1. Ni2Mn, (110) film, thickness ≈ 8 Å, Fe substituted for the outermost Ni: PBE vacuum work function 4.44 eV